First-principles data

- Hf4ZrN5 in I4/m, +0.8% biaxial strain in the (001) plane: DFT-PBEsol electronic DOS in a window of about ±0.2 eV centered on the Fermi energy 0.309 states/eV per atom, strain energy per atom 3.030 meV atom⁻¹, mean biaxial stress (tension positive) 5.373 GPa
- tetragonal Fe3Co3Ni4 in P4mm, uniaxial strain ε = -1% along [001]: DFT-PBE electronic DOS in a window of about ±0.2 eV centered on the Fermi energy 0.823 states/eV per atom, spin polarization near the Fermi level -59.38 %, maximum local spin moment 2.646 Bohr magnetons, strain energy per atom 0.738 meV atom⁻¹, uniaxial stress σ (positive in tension) -1.940 GPa
- rhombohedral SbFeO3 in R3c, NSP calculation: DFT (LDA) electronic DOS in a window of about ±0.2 eV centered on the Fermi energy 0.800 states/eV per atom
- beta-brass (ZnCu) in Pm-3m: DFT-r2SCAN electronic DOS in a window of about ±0.2 eV centered on the Fermi energy 0.235 states/eV per atom, mean carrier speed at the Fermi energy 13.45 10⁵ m/s
- hexagonal ordered W0.5Mo0.5C in P63/mmc, +0.75% isotropic strain within the (0001) plane: DFT-PBE electronic DOS in a window of about ±0.2 eV centered on the Fermi energy 0.298 states/eV per atom
- rhombohedral IrAl3 in R-3m, uniaxially strained by -2.4% along [1-100], zero transverse strain: DFT-r2SCAN electronic DOS in a window of about ±0.2 eV centered on the Fermi energy 0.351 states/eV per atom, strain energy per atom 6.791 meV atom⁻¹, uniaxial stress σ (positive in tension) -6.277 GPa
- tetragonal Cu2PbSnTe4 in I-4: DFT-PBE electronic DOS in a window of about ±0.2 eV centered on the Fermi energy 0.454 states/eV per atom
- rhombohedral PbSnCTe in R3m: DFT (LDA) (remark: doubtful) electronic DOS in a window of about ±0.2 eV centered on the Fermi energy 0.281 states/eV per atom
- orthorhombic CoAuInBi in Pmn21, [001]–[010] shear strain: +4.5%: MS2 electronic DOS in a window of about ±0.2 eV centered on the Fermi energy 0.528 states/eV per atom
- SrSiCS, sheet: DFT-PBEsol (remark: doubtful) electronic DOS in a window of about ±0.2 eV centered on the Fermi energy 0.491 states/eV per atom
- cubic MoCrS6 in Fm-3m: DFT-PBE electronic DOS in a window of about ±0.2 eV centered on the Fermi energy 0.880 states/eV per atom, spin polarization near the Fermi level 21.53 %, maximum local spin moment 1.379 Bohr magnetons
- TaAl2 in Cmmm: DFT-PBE electronic DOS in a window of about ±0.2 eV centered on the Fermi energy 0.459 states/eV per atom